Simulation summary

OH-covered SiO2 (101) surface (α-cristobalite model) with 4.9 (Si-O)3Si-OH groups per nm², etch step (*O)2(*S)SiF + HCl(g) → (*O)(*S)SiClF + *OH (HCl breaking the Si-O back bond; S in place of one of the site's O neighbours), 1.63 nm² supercell | HSE06-D3(BJ)//r²SCAN+rVV10 (remark: not checked against measurements) | adsorption energy before reaction (negative if bound) -0.34 eV | reaction energy (from the separated reactants to the product) 0.78 eV | reaction energy (from the separated reactants to the product, at the best site found) 0.21 eV
F in place of one Al atom 2.1 Å below the Al/Ru-terminated RuAl(110) surface | RPBE on rescaled rev-vdW-DF2 geometries (remark: the same calculation in rev-vdW-DF2 missed its lab check on pure metals) | substitution energy (F taken from gaseous HF minus ½ H2, Al returned to solid Al) 5.82 eV | segregation energy (from the like site 4.2 Å deep, negative if this site is favored) -0.19 eV
reaction H2O* + O* → 2 OH* on Mo/N-terminated β-Mo2N(001) | RPBE//rev-vdW-DF2 (remark: no saddle, as the path falls straight to the products; the top lies below the separated reactants or products) | energy of the proposed path's top above the separately adsorbed reactants -0.27 eV
the reaction Mo(CH2CHCHCH2)* → Mo* + CH2CHCHCH2* on Mo(110) | optB88-vdW//rev-vdW-DF2 (remark: this method puts whole depositions too far uphill) | reaction energy (each species adsorbed separately) 0.04 eV
C in Fd-3m, under uniaxial tension along [111], all other stress components relaxed | DFT (r2SCAN) | Young's modulus (at small strain) 1235 GPa
amorphous SiBCN with 8 at.% H (Si28B24N54C8H10 model), reaction Si-N + HF → Si-F + H-N of one molecule with one Si-N bond, at one 1.8 Å bond picked for a low transition state, with the attacked Si bonded to 3 N and 1 C, and the leaving N to 3 Si at angles of 100° and 107° to the bond, with the molecule beside it, before it reacts | r²SCAN+rVV10 (remark: the glass is a bond-switching model) | Bader charge of the attacked Si 2.99 e | Bader charge of the leaving N -2.20 e | Bader charge of the molecule's F -0.82 e | Bader charge of the transferred H 0.70 e
an antiparallel bilayer of WS2 on MoS2 in AbA BaB stacking, sites lettered from the bottom, anions in capitals, strained to a common lattice, in an applied vertical field D/ε0, positive upward, atoms held fixed, steps are vacuum above minus below, without the applied field's own drop | HSE06 on r²SCAN+rVV10 geometries (remark: not checked against measurements) | electrostatic potential step at -2 V/nm -1994.6 mV | electrostatic potential step at 0 V/nm 23.5 mV | electrostatic potential step at 2 V/nm 2043.0 mV
gas-phase dissociation AlH2(SMe) → AlH(SMe) + H | CCSD(T)//ωB97X-D3(BJ) (remark: not checked against measurements) | bond dissociation energy at 0 K 3.58 eV
diamond cubic Si, B_Si-v_Si, spin-polarized, total moment 1 μB at charge state 0 and 2 μB at charge state -1 | hybrid DFT (HSE06) (remark: the spin is unsure) | mass-weighted displacement ΔQ between the charge states (0/-1) 3.39 amu^½ Å | largest displacement of an atom between the charge states (0/-1) 0.27 Å
P42/nmc tetragonal HfO2 containing 3.12% aluminum and 3.12% tantalum on the metal sites, stress-free, Hf30AlTaO64 SQS supercell, one configuration | DFT (LDA) (remark: not checked against measurements; the tetragonal cell is distorted, and is tetragonal only on average) | shortest edge of the pseudocubic cell 4.996 Å | middle edge of the pseudocubic cell 4.998 Å | longest edge of the pseudocubic cell 5.106 Å
the aqueous cleavage of the Si-Si bond of SiH2-SiH2 in the ring SiH2(SiH2)5 (a cluster model of amorphous silicon) by OH⁻, 3 further explicit waters, etchant at 1 mol/L, associative path | PBE0-D3(BJ)/SMD//B3LYP-D4 (remark: this method missed its lab check) | Gibbs energy of the product complex relative to the separated reactants (25 °C) -37.7 kJ/mol
hcp Ru in P63/mmc | hybrid DFT (HSE06) (remark: not checked against measurements) | ballistic conductance per area (across the (0001) plane) 1.68 ×10¹⁵ S/m² | ballistic conductance per area (across the (10-10) plane) 1.40 ×10¹⁵ S/m² | ballistic conductance per area (across the (11-20) plane) 1.45 ×10¹⁵ S/m² | ballistic conductance per area (across the (10-11) plane) 1.61 ×10¹⁵ S/m² | ballistic conductance per area (mean over all planes) 1.61 ×10¹⁵ S/m²
clean monoclinic ZrO2(-111) surface, N atom (in C6H18N3Zr; bonded to 2 C and Zr, and to Zr of the surface; N-C 1.46 to 1.47 Å, N-Zr 2.24 Å, N-surface Zr 2.32 Å) of reacted Zr(NMe2)4 (split into C6H18N3Zr (on O and Zr) and C2H6N (on Zr)), adsorbate coverage of 0.75 per nm² | r²SCAN on r²SCAN+rVV10 geometries (remark: other products may be lower) | Bader charge of N (ground state) -1.29 e | Bader charge of N (with the core hole, counting its charge) -1.22 e | adsorbate's gain of Bader electrons with the core hole (which overstates the charge transfer) 0.25
stack of ZrO2 (monoclinic, (010) orientation) between TiN(001) electrodes with its oxygen content raised by 5.5 atoms/nm², added Ti atom (bonded to 6 O at 1.88 to 2.11 Å; 3.1 Å into the monoclinic ZrO2(010) from the electrode's outer plane) at Ti on Zr's site (3.0 Å into the monoclinic ZrO2(010) from the electrode's outer plane) in a stack | r²SCAN ΔSCF (remark: atoms' shifts narrowly missed their lab check; one small model of the interface; a final state screened by an electron from the metal, up to 1 eV under the poorly screened one) | core-level Ti 2p3/2 binding energy (from the Fermi level, calibrated to one measured line) 456.84 eV | core-level Ti 2p binding-energy shift (relative to the mean line inside the electrode without the defect) 1.79 eV
HfSiO4 in I41/amd, vacancy of Hf next to a vacancy of O, charge -2 | DFT (r2SCAN) (remark: such values missed their lab check) | initial-state O 1s binding-energy shift from the perfect crystal (one atom 3.5 Å from the defect's centre) 0.13 eV | initial-state O 1s binding-energy shift from the perfect crystal (one atom 5.1 Å from the defect's centre) 0.77 eV
ZnGaInO4 in P2/m, Se_O defect, Ga and Zn ordered in rows, charge +3, spin 1/2, on the O site with 1 Ga and 3 In at a mean 2.15 Å, about C1 symmetry, nucleus: Ga with 4 O at 1.81 to 1.93 Å and 1 Se at 2.63 Å, 2.63 Å from the atom with the most spin | DD-PBE0 on HSE06 geometries (remark: this charge is never the stable one) | net spin on the atom (in its Voronoi cell) 0.015 electrons
OSG network (SiCOH) of composition Si30C10O55H30 with a third as many CH3 groups as silicon atoms, reaction Si-O + H2 → Si-H + H-O of one molecule with one Si-O bond, at the bond site of the lowest-energy saddle point identified | PBE0-D3(BJ) on r²SCAN+rVV10 geometries (remark: barely checked against measurements; the glass is a bond-switching model; probably about 0.2 eV too low, to judge by coupled cluster on molecules) | activation barrier (from the molecule's lowest state beside the bond) 2.17 eV
near-interface Si dangling bond with three Si back-bonds at SiO2/Si(001) in model 3, 0.8 Å into the Si from interface 2, total charge 0, reaction: Si• + H2 → Si-H + H | HISS (remark: one path at one site in one model; the end is hardly a minimum; the same calculation in HSE06 missed its lab check) | reverse barrier 0.03 eV | reaction energy (final less initial state) 1.02 eV
an extra Cu atom in amorphous Al2SiO5, charge 0, mean over cells' lowest sites | DFT (r2SCAN) (remark: this method missed its lab check; a learned potential made the glass) | distance from Cu to its nearest atom 1.95 Å
AlMe2Cl adsorbed on bare CoSi2(111), ending in a Si-Co-Si trilayer, molecularly adsorbed at 0.91 per nm² | r²SCAN+rVV10 (remark: not checked against measurements; at best metastable, as a reacted form is lower in r2SCAN+rVV10) | adsorption energy (against half a free [AlMe2Cl]2 molecule) -0.68 eV
wurtzite GaN with Nd on 8.33% of the cation sites, stress-free, one quasi-random Ga44Nd4N48 cell, single domain | DFT (r2SCAN) (remark: not checked against measurements) | piezoelectric constant e33 0.90 C/m² | piezoelectric constant e31 -0.44 C/m² | piezoelectric constant e15 -0.30 C/m² | piezoelectric constant e31,f of a clamped film -0.72 C/m²
neutral Al atom interacting with a neutral Hf atom in vacuum, lowest-energy state found, with respect to the isolated atoms | scalar-relativistic MP2 (remark: not checked against measurements; lacks spin-orbit coupling, which matters here) | interaction energy (1.5 Å apart) 13.88 eV | interaction energy (1.6 Å apart) 9.226 eV | interaction energy (1.8 Å apart) 3.895 eV | interaction energy (2.2 Å apart) -0.447 eV | interaction energy (2.4 Å apart) -1.204 eV
beta-Ga2O3 in C2/m, Zn on Ga's site, tetrahedral Ga site, charge -1, no free-carrier scattering, 1e20 defects/cm³ | PBEsol (partly with r²SCAN force constants) + T-matrix and Boltzmann transport (remark: the same calculation in r2SCAN missed its lab check on dopants that give free carriers; the defect's scattering is probably a little low; the longest shear waves are probably too slow) | mean phonon-defect scattering rate from the force-constant change alone (1 THz) 0.11 ns⁻¹
amorphous mixed oxide of indium, gallium and zinc in the atomic proportions 5:1:6, O atom (bonded to 2 In and 1 Zn; 3.88 Å from the defect) at interstitial H (charge -1; as a hydroxyl; nearest metals Zn at 2.3 Å, Zn at 2.3 Å, Zn at 2.5 Å, In at 2.6 Å and Ga at 2.7 Å) | DFT (r2SCAN) (remark: such values missed their lab check; a learned potential made the glass; it may ionize in a larger cell; metals trap two of the electrons, and in HSE06 such forms are almost never as stable as charge +1; includes a lasting rearrangement of the glass) | quadrupole coupling C_Q of ¹⁷O 4.04 MHz | field-gradient asymmetry η 0.53
gas-phase dissociative electron attachment e⁻ + ZnMe(OSiMe3) → ZnMe + OSiMe3⁻ | ωB97M-V//ωB97X-D3(BJ) (remark: not checked against measurements) | thermochemical threshold energy at 0 K 1.70 eV
gaseous SiMe3(SiCl3) | PBE0-D3(BJ) | Si-C distance (centre to ligand) 1.870 Å | Si-Si distance (centre to ligand) 2.339 Å | intrinsic atomic orbital charge on the central Si 0.89 e | Bader charge on the central Si 2.65 e
NiCl2(10-14) with one added NiCl2 unit, reaction Ni* + 2 Cl* + 2 NH3(g) → NiCl2(NH3)2(g) at the added Ni atom (originally bonded to 4 Cl), 1.44 nm² cell | r²SCAN+rVV10 (remark: not checked against measurements; another spin state is close in energy) | overall reaction energy per atom removed -1.01 eV
ZrHfO4 in Pc, v_O-v_Zr, polar orthorhombic phase, Hf and Zr in alternate (001) planes, charge -3, spin 1/2, on the O site with 1 Hf and 2 Zr at a mean 2.11 Å, about C1 symmetry, nucleus: Hf with 7 O at 2.04 to 2.25 Å, 6.07 Å from the atom with the most spin | hybrid DFT (HSE06) (remark: the isotropic part lacks core polarization) | isotropic ¹⁷⁷Hf hyperfine coupling a 9.63 MHz | axial ¹⁷⁷Hf hyperfine coupling b (A∥ = a + 2b) 0.26 MHz
delta-Al3Ni2 | TASK (remark: not checked against measurements) | ballistic conductance per area (across the (0001) plane) 0.392 ×10¹⁵ S/m² | ballistic conductance per area (across the (10-10) plane) 0.555 ×10¹⁵ S/m² | ballistic conductance per area (across the (11-20) plane) 0.552 ×10¹⁵ S/m² | ballistic conductance per area (across the (10-11) plane) 0.519 ×10¹⁵ S/m² | ballistic conductance per area (mean over all planes) 0.510 ×10¹⁵ S/m²
gas-phase ion-pair formation e⁻ + InCl3(py) → InCl3⁻ + pyridine⁺ + e⁻, py: pyridine | B2GP-PLYP-D3(BJ)//ωB97X-D3(BJ) (remark: not checked against measurements) | thermochemical threshold energy at 0 K 8.20 eV
amorphous TiO2 with 4.1 OH per 100 Å² of surface, reaction O-H* + Ru(EtCp)2 → O-Ru(EtCp)* + EtCpH (Ru(EtCp)2 = bis(ethylcyclopentadienyl)ruthenium) at a full inhibitor layer of trimethoxy(propyl)silane (bound by Si(nPr)(OMe)3 + H* → SiC5H13O2* + CH4O; 2.0 per nm²), less one molecule per cell,, surface cell area 1.46 nm² | HSE06-D3(BJ)//r²SCAN+rVV10 (remark: not checked against measurements; one patch of a glass that a learned potential made) | transition-state energy (relative to the separated reactants) 0.94 eV | activation barrier (from the adsorbed state) 2.04 eV | shift of the transition-state energy by the inhibitor (inhibited less uninhibited surface, each at its best site) 0.60 eV | reaction energy (from the separated reactants to the adsorbed products) -0.01 eV | reaction energy (from the separated reactants to the separated products) 1.70 eV
the reaction Ta(CH3NCH2)* → Ta* + CH3NCH2* on Si-terminated TaSi2(10-12) | r²SCAN+rVV10//rev-vdW-DF2 (remark: this method puts whole depositions too far uphill) | reaction energy (each species adsorbed separately) 0.78 eV